First-principles data

| formula | system | functional | shortest O-Zr bond distance [Å] | O-Zr bond length (max) [Å] | interatomic distance of the O-Al bond (substrate to adsorbate) [Å] |
|---|---|---|---|---|---|
| clean (-111) face of ZrO2 in the monoclinic phase | surface O atom (bonded to 2 Zr, and to Al of the adsorbate; level with the adsorbate-free surface's top heavy atom) beside intact adsorbed AlEt3, surface coverage 0.75 nm⁻² | r²SCAN+rVV10 | 2.04 | 2.12 | 1.79 |